First-principles data

gaseous BeH2, name: beryllium dihydride / G0W0@ωB97X-D3(BJ)//ωB97X-D3(BJ) (remark: not checked against measurements) / binding energy of occupied level 2, counted from the highest, with levels of like energy grouped: 13.2 eV